Simulation summary

HfZr2Ni4Ge4 (Immm), +1% uniaxial strain along [100] / optB88-vdW / electronic DOS in a window of about ±0.4 eV centered on the Fermi energy: 0.443 states/eV per atom
Cd4Mg2SeTe5 (Cm) / LDA / harmonic mean of the directional hole effective masses: 0.221 m0